Computed values

Compound, System, Method, Remark, Result
bare Mo(110), "ordered monolayer of the carboxylic acid C12H24O2 (R-COOH → RCOO* + ½ H2, R = undecyl), 4.09 molecules per nm², 2 per cell", BEEF-vdW on rev-vdW-DF2 geometries, "this kind of calculation missed its lab check; such changes were mostly too negative; a carboxylate has bent over, and binds through its carbon too", work function shift relative to the uncoated surface -0.59 eV
clean (001) surface of monoclinic HfO2, "ordered monolayer of the thiol C12H10S (R-SH → RS* + H*, R = biphenyl-4-yl, H* on a surface anion), coverage 3.79 molecules nm⁻², 2 per surface cell", BEEF-vdW on rev-vdW-DF2 geometries, this kind of calculation missed its lab check; such changes were mostly too negative, "ΔΦ (vacuum level shift, no band bending) -1.18 eV"